Calculated properties

- dissociation of RuO2(OH)2⁺ into RuO2(OH) and OH⁺ in the gas phase: ωB97M-V//ωB97X-D3(BJ) (remark: not checked against measurements) ΔE of dissociation at 0 K 5.41 eV
- reaction Ir(acac)2* + O* → Ir(acac)* + CH3C(O)2CHC(CH3)O* on Ir(211), acac: acetylacetonate: harmonic transition-state theory on optB88-vdW//rev-vdW-DF2 (remark: the same calculation in rev-vdW-DF2 missed its lab check on barriers; the barrier may be far too high, as the path may not begin at the reactant's lowest pose) base-10 logarithm of the per-site forward rate constant in s⁻¹ at 200 °C and unit coverages -9.9, base-10 logarithm of the per-site forward rate constant in s⁻¹ at 300 °C and unit coverages -6.0, base-10 logarithm of the per-site forward rate constant in s⁻¹ at 400 °C and unit coverages -3.2, log10 of the reverse reaction rate per site in s⁻¹ at unit coverages and 300 °C 2.2
- C diffusion along the coincidence interface of Rh(111) with O-terminated α-quartz SiO2(0001), matched at 13:4 surface cells, rotated by 13.9°, SiO2 strained by -1.5% and -1.5%: RPBE (remark: the same calculation in r2SCAN missed its lab check; an idealized interface) E_a along [-101], with any defect formation energy included 1.39 eV, E_a along [1-21], with any defect formation energy included 1.39 eV, activation energy in the easiest direction minus the bulk value -0.15 eV, minimum Q_gb plus segregation energy, relative to lattice diffusion -1.02 eV
- bare siloxane-terminated α-quartz SiO2(0001), reaction MeOH → OMe* + H* (dissociative adsorption), slab area 1.44 nm² per cell: r2SCAN+rVV10 (remark: not checked against measurements) reactant adsorption energy (negative if bound) -0.26 eV, reaction energy (from the separated reactants to the product, at the best site found) 1.77 eV